1. YGaN2 (space group P3121): PBEsol reciprocal of the direction-averaged inverse hole effective mass 2.450 m_e
2. cubic ScNi(1 1 0) surface (space group Pm-3m), film 13.3 angstroms in thickness: TM (remark: doubtful: it includes the strain energy of another functional's geometry) E_surf 1.66 J/m²
3. beta-cristobalite SiO2 (space group I-42d), Bi substituting for Si, 12.5% Bi: optB88-vdW total spin magnetic moment of the cell 1 μB, maximum site-projected spin moment 0.152 μB
4. tetragonal Zr2RuZn (space group P4/mmm): PET-MAD-S 1.6 (machine-learned potential) elastic tensor component C44 31.12 GPa, Poisson's ratio νH in the Hill approximation 0.382, polycrystalline longitudinal sound velocity 4.416 km s⁻¹, transverse acoustic velocity vT in polycrystalline form 1.930 km s⁻¹, θD from elastic constants 248.0 K
5. CuHgF5 (space group P-1): PBEsol unit-cell parameter a 3.793 angstrom, unit cell dimension b 5.338 angstrom, length of lattice vector c 5.474 angstrom
6. triclinic InAl3P3As (space group P1), tin substituting for aluminum (SnAl) (site 2 of 3), 1 of 12 replaced: r²SCAN energy of substitution 2.33 eV
7. HfMoSb (space group I4/mmm), Re substituting for Mo, 25% Re: AM05+SOC density of states within about 0.4 eV of the Fermi energy 0.458 states/eV per atom
8. triclinic W3MoSe5Te3 (space group P1): HSE06 calculated widest band gap in the vicinity of the Fermi level 1.378 eV, calculated highest occupied to lowest unoccupied eigenvalue gap 1.378 eV
9. Ni6SnTeSe (space group I4mm), (100) surface, 5.6 Å film: LDA (remark: doubtful: the cells may differ in a second way, such as a distortion that only some of them made, so their differences needn't come from the stated change) density of states within about 0.2 eV of the Fermi energy 0.789 states/eV per atom
10. AgAuPdSn (space group P3m1), (11-20) surface, 4.6 Å film: HSE06 electron work function 4.62 eV
11. Pd2Au2Bi, (100) slab, with a thickness of about 14 Å, orientation given in the ordered crystal's own axes: r²SCAN density of states within about 0.2 eV of the Fermi energy 0.403 states/eV per atom
12. hexagonal Ni3In2(10-10) surface (space group P63/mmc), film 9.0 angstroms in thickness: MACE-MPA-0 (machine-learned potential) E_surf 1.15 J/m²
13. trigonal In2AlAs3(10-10) surface (space group P-3m1), film 13.6 angstroms in thickness: HSE06 calculated band gap Eg 0.00 eV
14. WMo2Cr (space group P4mm): SCAN+rVV10 density of states within about 0.4 eV of the Fermi energy 0.560 states/eV per atom
15. hexagonal gallium(II) telluride, bismuth substituting for gallium (BiGa), 1 of 16 replaced: SG4 (remark: doubtful: it includes the strain energy of another functional's geometry) energy of substitution 1.38 eV
16. trigonal NbMoCoAl9 (space group P312), zinc substituting for aluminum (ZnAl) (site 3 of 4), 1 of 27 replaced: HSE06 energy of substitution 0.76 eV
17. orthorhombic Ca4Cu3Al (space group Pmm2), neutral aluminum monovacancy (VAl), 32 atoms per supercell: r²SCAN maximum atomic displacement in the host lattice 0.218 angstrom
18. trigonal InAl3N3P (space group P3m1), selenium substituting for phosphorus (SeP), 1 of 4 replaced: PBEsol density of states within about 0.4 eV of the Fermi energy 0.078 states/eV per atom
19. Au8Sn (space group I4/mmm), (001) surface, 6.1 Å film: HSE06 electron work function 4.74 eV
20. orthorhombic Ga2AlN2As (space group Imm2): HSE06 density of states within about 0.4 eV of the Fermi energy 0.053 states/eV per atom
21. orthorhombic HfAuIn (space group Cmcm): PBEsol enthalpy of formation -0.35 eV/atom
22. Li2ZnGeO4 (space group Pmn21), neutral Li vacancy, 32-atom cell, from the pure elements: HSE06 (remark: doubtful: it includes the strain energy of another functional's geometry) defect formation energy 6.26 eV
23. orthorhombic RhSn4(0 1 0) surface (space group Ccce), film 11.5 angstroms in thickness: mTASK density of states within about 0.2 eV of the Fermi energy 0.387 states/eV per atom
24. Tl2PtCl4Br2 (space group I4/mmm), (101) surface, 22.8 Å film: HSE06 E_surf 0.04 J/m²